Calculated properties

Compound & Symmetry & System & Theory & Density of states within about 0.2 eV of the Fermi level [states/eV per atom] \\
\hline
BeAlB & F-43m & (110)-oriented surface, 5.2 Å thin film & PBEsol & 0.258 \\